Computed values

formula, case, method, remark, ¹¹⁵In C_Q [MHz]
amorphous In-Ga-Zn-O (In:Ga:Zn = 5:1:3), "In atom (bonded to 5 O at 2.03 to 2.25 Å), no defects, quench #4", LAK on r2SCAN geometries, "such values missed their lab check, which had only other elements; a learned potential made the glass", -302
a-In-Ga-O (cation ratio In:Ga = 1:1), "In atom (bonded to 6 O; 3.44 Å from the defect) at an O vacancy holding one H (charge +1; as H on metal; the missing O was bonded to 2 In and 2 Ga; nearest metals In at 2.2 Å, Ga at 2.4 Å, Ga at 2.4 Å, In at 2.8 Å and Ga at 3.4 Å)", HSE06 on r2SCAN geometries, "such values missed their lab check, which had only other elements; a learned potential made the glass", 191